Computed values

AuF8Rb3 in P6_3mc, hexagonal; r²SCAN; Rb-site Vzz: -9.33 ×10²¹ V/m²; (Vxx − Vyy)/Vzz at the Rb site: 0.16; Rb quadrupolar coupling constant CQ (absolute value): 30.1 MHz; highest Rb NQR frequency: 15.1 MHz
BaSrCuO3 in C2/m; r2SCAN+U; Ba-site Vzz: -9.63 ×10²¹ V/m²; (Vxx − Vyy)/Vzz at the Ba site: 0.00; Ba quadrupolar coupling constant CQ (absolute value): 55.0 MHz; highest Ba NQR frequency: 27.5 MHz; Sr-site Vzz: -1.10 ×10²¹ V/m²; (Vxx − Vyy)/Vzz at the Sr site: 0.27
Br8Na2OsTl in P2/m, monoclinic; r2SCAN+rVV10; Na-site Vzz: 0.53 ×10²¹ V/m²; (Vxx − Vyy)/Vzz at the Na site: 0.37; Na quadrupolar coupling constant CQ (absolute value): 1.32 MHz; highest Na NQR frequency: 0.677 MHz; Tl-site Vzz: 20.8 ×10²¹ V/m²; (Vxx − Vyy)/Vzz at the Tl site: 0.54
Cu2PdSeTe2 in C2/m, monoclinic; r²SCAN; Se-site Vzz: -11.5 ×10²¹ V/m²; (Vxx − Vyy)/Vzz at the Se site: 0.62
NTi4V in Cmc2_1, orthorhombic; r²SCAN; V-site Vzz: 1.14 ×10²¹ V/m²; (Vxx − Vyy)/Vzz at the V site: 0.23; V quadrupolar coupling constant CQ (absolute value): 1.43 MHz; highest V NQR frequency: 0.305 MHz; N-site Vzz: 1.19 ×10²¹ V/m²; (Vxx − Vyy)/Vzz at the N site: 0.15
Ra2RhNbO6 in Fm-3m; r²SCAN; Ra-site Vzz: 0.00 ×10²¹ V/m²; Rh-site Vzz: 0.00 ×10²¹ V/m²; Nb-site Vzz: 0.00 ×10²¹ V/m²; O-site Vzz: 8.99 ×10²¹ V/m²; (Vxx − Vyy)/Vzz at the O site: 0.00; O quadrupolar coupling constant CQ (absolute value): 5.56 MHz
AlB2Fe2 MAB phase; r²SCAN; Fe-site Vzz: -0.89 ×10²¹ V/m²; (Vxx − Vyy)/Vzz at the Fe site: 0.12; Al-site Vzz: -1.11 ×10²¹ V/m²; (Vxx − Vyy)/Vzz at the Al site: 0.59; Al quadrupolar coupling constant CQ (absolute value): 3.92 MHz; highest Al NQR frequency: 1.11 MHz
AuMgZn11 in C2/m, monoclinic; r²SCAN; Mg-site Vzz: -0.42 ×10²¹ V/m²; (Vxx − Vyy)/Vzz at the Mg site: 0.58; Mg quadrupolar coupling constant CQ (absolute value): 2.03 MHz; highest Mg NQR frequency: 0.575 MHz